{"formula": "Al", "sg": "Fm-3m", "case": "randomly placed Ta atoms on Al sites, 2.9 per 100 lattice sites", "xc": "LDA on PBEsol geometries", "Fermi-level DOS per atom [states/(eV atom)]": 0.41}
{"formula": "osmium silicide OsSi", "sg": "Pm-3m", "case": "free-standing (110) nanofilm (thickness 0.21 nm), 1 atomic layer", "xc": "PBEsol on rescaled r2SCAN geometries", "Fermi-level DOS per atom [states/(eV atom)]": 0.920}
{"formula": "tantalum silicide TaSi2", "sg": "P6222", "case": "free-standing (0001) nanofilm (thickness 0.66 nm), 3 atomic layers", "xc": "PBEsol on rescaled r2SCAN geometries", "Fermi-level DOS per atom [states/(eV atom)]": 0.948}
{"formula": "intermetallic Al3Ti", "sg": "I4/mmm", "case": "unsupported nanowire of diameter 1.06 nm with its axis along [001], made, D022 structure, 48 atoms per repeat, as Al36Ti12", "xc": "DFT-r2SCAN", "remark": "partly reconstructed from the ideal cut; magnetic here, unlike the bulk, perhaps spuriously; functionals differ widely on its moments; another spin state competes", "Fermi-level DOS per atom [states/(eV atom)]": 0.414}
{"formula": "intermetallic Al3Ir", "sg": "P63/mmc", "case": "unsupported nanowire of diameter 0.98 nm with its axis along [0001], made, 38 atoms per repeat, as Al28Ir10", "xc": "DFT-r2SCAN", "remark": "partly reconstructed from the ideal cut; magnetic here, unlike the bulk, perhaps spuriously; another spin state competes", "Fermi-level DOS per atom [states/(eV atom)]": 0.435}
{"formula": "Rh", "sg": "Fm-3m", "case": "randomly distributed Zn_Rh substitutional defects, 2.9 per 100 lattice sites", "xc": "LDA on PBEsol geometries", "Fermi-level DOS per atom [states/(eV atom)]": 1.2}
{"formula": "intermetallic AuAl2", "sg": "Fm-3m", "case": "free-standing (111) nanofilm (thickness 1.04 nm), 9 atomic layers, both faces Al-terminated and cut 0.87 Å above the next Au layer", "xc": "PBEsol on rescaled r2SCAN geometries", "Fermi-level DOS per atom [states/(eV atom)]": 0.525}
{"formula": "intermetallic CuAl2", "sg": "I4/mcm", "case": "free-standing (101) nanofilm (thickness 1.12 nm), 18 atomic layers, both faces Al-terminated and cut 0.34 Å above the next Cu layer, with 4.3 O atoms/nm² adsorbed in an ordered layer on the top face", "xc": "DFT-r2SCAN", "DOS at E_F per conductor atom [states/(eV atom)]": 0.335}
{"formula": "RuAl", "sg": "Pm-3m", "case": "randomly placed interstitial B atoms, 6.1 per 100 lattice sites", "xc": "r2SCAN on PBEsol geometries", "Fermi-level DOS per atom [states/(eV atom)]": 0.57}
{"formula": "Ru", "sg": "P63/mmc", "case": "free-standing 0.68 nm thick (11-20) film, 5 atomic layers, with 5 O atoms/nm² adsorbed in an ordered layer on the top face", "xc": "PBEsol on rescaled r2SCAN geometries", "remark": "functionals differ widely on its moments", "DOS at E_F per conductor atom [states/(eV atom)]": 1.40}
{"formula": "tungsten silicide WSi2", "sg": "I4/mmm", "case": "free-standing (110) nanofilm (thickness 1.14 nm), 5 atomic layers, with 5.6 H atoms/nm² adsorbed in an ordered layer on the top face", "xc": "PBEsol + non-self-consistent spin-orbit coupling on rescaled r2SCAN geometries", "DOS at E_F per conductor atom [states/(eV atom)]": 0.395}
{"formula": "intermetallic NiAl", "sg": "Pm-3m", "case": "randomly distributed Ti_Al substitutional defects, 6.1 per 100 lattice sites, or 12% of the Al sites", "xc": "r2SCAN on PBEsol geometries", "Fermi-level DOS per atom [states/(eV atom)]": 0.41}